Simulation summary

compound, system, method, remark, "log10 D (cm²/s) at 100 °C, EF at the CBM, with trapping in charge state -1", "log10 D (cm²/s) at 200 °C, EF at the CBM, with trapping in charge state -1", "log10 D (cm²/s) at 300 °C, EF at the CBM, with trapping in charge state -1", "log10 D (cm²/s) at 400 °C, EF at the CBM, with trapping in charge state -1"
hydrogen interstitial (H_i) in amorphous Ga₂O₃, "number of atoms: 180, sample index: 3", HSE06 + transition-state theory with r2SCAN prefactors, "a learned potential made the glass; the activation energy is too high, to judge by measurements", -14.4, -11.8, -10.2, -9.1